{"compound": "TiSO", "space_group": "Cmmm", "method": "SevenNet-l3i5 (machine-learned potential)", "remark": "doubtful: the cell and its end members may not have kept one structure", "energy of mixing from TiO2 and TiS2 in the P42/mnm structure [meV/atom]": 155.4}